Calculated properties

| compound | symmetry | functional | result |
|---|---|---|---|
| ScTa2Mn9 | R-3m | r2SCAN meta-GGA | absolute value of eQV_zz/h at the tantalum nucleus 264 MHz; Ta NQR frequency ν_NQR (highest line) 53.4 MHz |
| Hf3Co2In3 | P-62m | r2SCAN meta-GGA | absolute value of eQV_zz/h at the cobalt nucleus 37.7 MHz; Co NQR frequency ν_NQR (highest line) 8.08 MHz; Vzz at the In nucleus -9.09 ×10²¹ V/m²; asymmetry parameter η of the In EFG tensor 0.62; absolute value of eQV_zz/h at the indium nucleus 170 MHz; In NQR frequency ν_NQR (highest line) 27.4 MHz |
| SrAg3In | Imma | r2SCAN meta-GGA | absolute value of eQV_zz/h at the indium nucleus 152 MHz; In NQR frequency ν_NQR (highest line) 24.9 MHz |
| Ba2Mg4AlGe3 | P-4m2 | r2SCAN meta-GGA | absolute value of eQV_zz/h at the aluminum nucleus 16.5 MHz; Al NQR frequency ν_NQR (highest line) 4.94 MHz |
| EuAmZrVO6 | Cm | r2SCAN+U | absolute value of eQV_zz/h at the vanadium nucleus 9.46 MHz; V NQR frequency ν_NQR (highest line) 2.03 MHz |
| ScRuPdAl | P4mm | r2SCAN meta-GGA | absolute value of eQV_zz/h at the ruthenium nucleus 29.9 MHz; Ru NQR frequency ν_NQR (highest line) 8.96 MHz; Vzz at the Pd nucleus -6.54 ×10²¹ V/m²; asymmetry parameter η of the Pd EFG tensor 0.00; absolute value of eQV_zz/h at the palladium nucleus 104 MHz; Pd NQR frequency ν_NQR (highest line) 31.3 MHz |
| TiIrPtZn | I-4m2 | r2SCAN meta-GGA | absolute value of eQV_zz/h at the zinc nucleus 1.98 MHz; Zn NQR frequency ν_NQR (highest line) 0.594 MHz |
| SrAu5In2 | Immm | r2SCAN meta-GGA | absolute value of eQV_zz/h at the indium nucleus 213 MHz; In NQR frequency ν_NQR (highest line) 33.8 MHz |
| InVO4-V | - | r2SCAN meta-GGA | absolute value of eQV_zz/h at the vanadium nucleus 4.58 MHz; V NQR frequency ν_NQR (highest line) 0.945 MHz |
| ScMg2Ag2 | Cmmm | r2SCAN meta-GGA | absolute value of eQV_zz/h at the magnesium nucleus 1.97 MHz; Mg NQR frequency ν_NQR (highest line) 0.555 MHz; Vzz at the Ag nucleus -1.58 ×10²¹ V/m²; asymmetry parameter η of the Ag EFG tensor 0.58 |
| BaNiZrS3 | Cmcm | r2SCAN meta-GGA | absolute value of eQV_zz/h at the nickel nucleus 6.71 MHz; Ni NQR frequency ν_NQR (highest line) 3.74 MHz; Vzz at the Zr nucleus -4.11 ×10²¹ V/m²; asymmetry parameter η of the Zr EFG tensor 0.59; absolute value of eQV_zz/h at the zirconium nucleus 17.5 MHz; Zr NQR frequency ν_NQR (highest line) 4.94 MHz |
| C18H32Cl2N2O4 | P-1 | r2SCAN+rVV10 | absolute value of eQV_zz/h at the chlorine nucleus 68.7 MHz; Cl NQR frequency ν_NQR (highest line) 34.4 MHz |
| Sc2RuBi | P4/mmm | r2SCAN meta-GGA | absolute value of eQV_zz/h at the ruthenium nucleus 94.2 MHz; Ru NQR frequency ν_NQR (highest line) 28.3 MHz; Vzz at the Bi nucleus -30.4 ×10²¹ V/m²; asymmetry parameter η of the Bi EFG tensor 0.00; absolute value of eQV_zz/h at the bismuth nucleus 310 MHz; Bi NQR frequency ν_NQR (highest line) 51.7 MHz |
| Sr2Rh5Bi4 | Fmmm | r2SCAN meta-GGA | absolute value of eQV_zz/h at the bismuth nucleus 415 MHz; Bi NQR frequency ν_NQR (highest line) 67.3 MHz |
| BaLa(BO3)2 | R-3 | r2SCAN meta-GGA | absolute value of eQV_zz/h at the lanthanum nucleus 37.4 MHz; La NQR frequency ν_NQR (highest line) 8.02 MHz; Vzz at the B nucleus 2.66 ×10²¹ V/m²; asymmetry parameter η of the B EFG tensor 0.00; absolute value of eQV_zz/h at the boron nucleus 2.61 MHz; B NQR frequency ν_NQR (highest line) 1.31 MHz |
| KCeGeS4 | P2_1 | r2SCAN+rVV10 | absolute value of eQV_zz/h at the germanium nucleus 13.3 MHz; Ge NQR frequency ν_NQR (highest line) 2.16 MHz |